Calculated properties

With HSE, we obtain for TiSnBO$_3$N (P3, No. 143) a calculated energy band gap of 2.50 eV.

With RPBE, we obtain for the (111) surface of CuPt2S4 (Fd-3m) a RPBE E$_{ad}$(CH$_3$) of 0.56 eV.